Mg2TiRh4In (P4/mmm, tetragonal) / r²SCAN / lattice parameter a: 4.369 angstrom / unit-cell edge length c: 6.294 angstrom / density: 8.612 g/cm3 / mean NN distance: 2.673 angstrom
TiVRu2 (P4/mmm, tetragonal) / AM05 / DOS within ~0.4 eV of EF: 1.209 states/eV per atom
GaAl3As3Sb (Cm, monoclinic) / PBEsol / lowest Γ-point phonon frequency excluding acoustic modes (imaginary reported as negative): 53.60 1/cm
GaSb3Se4Te2 (R3m, rhombohedral), (0001) biaxial strain, ε = +0.8% / r²SCAN+rVV10 / cell volume per atom: 27.6 A^3/atom